r2SCAN meta-GGA run on Ti₀.₂₅Zr₀.₇₅Si in Pnma, random solid solution finished: mixing energy per atom (ΔE_mix) = 27.4 meV atom⁻¹, regular solution parameter Ω = 0.292 eV per shared site, D_calc = 5.30 g/cm^3, excess volume relative to Vegard's law = 0.6 %
HSE06 hybrid DFT run on AgGaGeO₄ in I4̄, (110) surface, O-terminated, with Ge beneath, from the bulk band edges finished: ionisation energy = 8.3 eV
r²SCAN+rVV10 run on Sr₅Bi₂Te₂S₆ in P3̄m1, (0001) surface, Te-terminated, with Bi beneath, from the bulk band edges finished: ionisation energy = 5.4 eV
HSE06 hybrid DFT run on α-quartz SiO2 in P3221, Al on Si's site (remark: further charges may be stable) finished: (-1/0) charge transition level above the VBM = 1.36 eV, (-1/0) charge transition level below the CBM = 6.45 eV
r²SCAN+rVV10 run on PrAuSb₂ in P4/nmm, (112) surface, Sb-terminated, with Pr₂Au₂Sb₂ beneath finished: surface energy per unit area = 0.9 J/m^2
r2SCAN meta-GGA run on Sc₅Ge₃ in P6₃/mcm, (101̄1) surface, terminated by half a plane of Sc, with Ge, Sc, ScGe, Sc, Ge and 2 Sc beneath finished: workfunction = 3.3 eV
r²SCAN with HSE06 band edges run on M-LiTa₃O₈, point defect Li(Ta), at (0.24, 0.09, 0.75), Wyckoff 8f, defect E_form minimized over allowed chemical potentials finished: E_form at the VBM (q = +3) = 2.63 eV, E_form at the VBM (q = +1) = 4.25 eV, E_form at the VBM (q = 0) = 5.97 eV, E_form at the VBM (q = -1) = 7.49 eV, E_form at the VBM (q = -3) = 11.42 eV, E_form at the VBM (q = -4) = 13.06 eV
HSE06 hybrid DFT run on Sr7GeN6 in Pbcn, (112) surface, ending in 2 Sr (out of Sr3N) over SrN (out of Sr3N) and Sr, from the bulk band edges finished: ionisation energy = 2.3 eV
HSE06 hybrid DFT run on SrTaF7 in P21/m, W on Ta's site finished: (0/+1) charge transition level above the VBM = 4.44 eV, (0/+1) charge transition level below the CBM = 3.41 eV, (-1/0) charge transition level above the VBM = 6.06 eV, (-1/0) charge transition level below the CBM = 1.78 eV
r²SCAN with HSE06 band edges run on Lu2Ge2O7 in P-1, Co on Lu's site, site 2i at 0.23 0.45 0.24 (remark: further charges may be stable) finished: (0/+1) charge transition level above the VBM = 0.57 eV, (0/+1) charge transition level below the CBM = 4.74 eV, (-1/0) charge transition level above the VBM = 2.23 eV, (-1/0) charge transition level below the CBM = 3.07 eV, (-2/-1) charge transition level above the VBM = 5.17 eV, (-2/-1) charge transition level below the CBM = 0.13 eV
HSE06 hybrid DFT run on AgCuS in Pnma, point defect Cl(S) finished: (-1/+1) charge transition level above the VBM = 0.84 eV, (-1/+1) charge transition level below the CBM = 0.38 eV
r2SCAN meta-GGA run on Y₂ScN₃ in P3̄m1, (101̄1) surface, terminated by half a plane of Sc, with N beneath, from the bulk band edges finished: E_vac − E_CBM = 2.4 eV
HSE06 hybrid DFT run on beta-Ga₂O₃, (S(O) + C(O)) complex finished: net spin magnetic moment ms at defect charge +2 = 0 μB, net spin magnetic moment ms at defect charge 0 = 0 μB
HSE06 hybrid DFT run on MnSnBr₄ in C2/m finished: calculated electronic band gap of a single layer = 3.27 eV
r²SCAN with HSE06 band edges run on Ag₂Zn₃F₈ in C2/m, point defect O(F), Wyckoff 4i, x = 0.1, y = 0, z = 0.67, growth conditions giving the defect its lowest formation energy (remark: further charges may be stable) finished: E_form at the VBM (q = 0) = 1.35 eV, E_form at the VBM (q = -1) = 3.38 eV
r2SCAN meta-GGA run on Zr₃AuIn₂ in P4/mmm, (001) surface, Zr-terminated, with In, Zr and Au beneath finished: workfunction = 4.2 eV